Computed values

r2SCAN on r2SCAN+rVV10 geometries gives reacted CO2 (turned into C2H3O2 (with CH3 from the slab, on Si)) on a-SiO2 with CH3 bonded to surface Si at 4.1 groups/nm² (coverage 0.69 per nm²) (remark: one small patch, and a learned potential made the glass; other products may be lower) an E_vac(with adsorbate) − E_vac(without adsorbate) of 0.26 eV.
r2SCAN on r2SCAN+rVV10 geometries gives reacted C2H2 (turned into C2H3O (with OH from the slab, on Al)) on a-Al2O3 functionalized with OH at 7.2 groups/nm² (coverage 0.90 per nm²) (remark: one small patch, and a learned potential made the glass; the surface is metastable, as it has a lower form; other products may be lower) an E_vac(with adsorbate) − E_vac(without adsorbate) of -0.37 eV.
r2SCAN on r2SCAN+rVV10 geometries gives intact adsorbed ClF3 on (-111)-oriented monoclinic HfO2 after surface hydroxylation (2.3 × 10¹⁴ terminal and 2.3 × 10¹⁴ bridging OH groups/cm²) (coverage 0.76 per nm²) (remark: partly dissociated, with a bond stretched by over 18%; at best metastable, as a reacted form is lower) an E_vac(with adsorbate) − E_vac(without adsorbate) of 0.49 eV.
r2SCAN on r2SCAN+rVV10 geometries gives the adsorbed product of the step N-SiH2(NEt2)* + H → N-SiH2(NEtCHMe)* + H2 (earlier: SiH2(NEt2)2 binds at N-H and loses NEt2 as HNEt2) on β-Si3N4(0001) with 6.0 NH2 and 6.0 NH per nm² (coverage 0.67 per nm²) (remark: the product may have lower forms) an E_vac(with adsorbate) − E_vac(without adsorbate) of 0.29 eV.
r2SCAN on r2SCAN+rVV10 geometries gives reacted PCl3 (split into Cl2P (on Si) and Cl (on Si)) on H/Si(100)-(2×1) (1 ML, one H per dimer atom) (coverage 0.85 per nm²) (remark: other products may be lower) an E_vac(with adsorbate) − E_vac(without adsorbate) of 0.40 eV.
r2SCAN on r2SCAN+rVV10 geometries predicts that intact adsorbed ZrCl4 on bare amorphous InGaZnO4 (coverage 0.86 per nm²) (remark: one small patch, and a learned potential made the glass) has an E_vac(with adsorbate) − E_vac(without adsorbate) of 0.40 eV.